Computed values

compound; space group; system; method; remark; result
Ca2Y3ScO8; Cm; -; MACE-MPA-0 (machine-learned potential); -; formation energy per atom -3.5 eV per atom
Ba6MgAg; I4/mmm; -; MS-B86bl; doubtful: it includes the strain energy of another functional's geometry; formation energy per atom 0.0 eV per atom
FeRuIr4; P2/m; -; PET-OMat-S (machine-learned potential); -; B0 238 GPa
MgCd3Se3Te; Amm2; on the lattice of MgZn3Se3Te; BLYP; doubtful: a control may not isolate what it is meant to, or may not be quite as described; electron band mass 0.11 m_0
NiGeOS; P4/nmm; -; DFT (LDA); doubtful: it includes the strain energy of another functional's geometry; formation energy per atom -0.7 eV per atom
SnMnTl4F12; R-3m; -; MACE-MPA-0 (machine-learned potential); -; lowest zone-centre optic mode frequency (negative when imaginary) -39.01 cm⁻¹
Zn3Pt12Cr; P4/mmm; -1% isotropic strain within the (001) plane; DFT-PBEsol; -; net magnetization 0.1 μB/atom
Bi3CuSiSe7; P63; -; PET-MAD-S 1.6+D3(BJ) (machine-learned potential); -; lowest zone-centre optic mode frequency (negative when imaginary) 22.53 cm⁻¹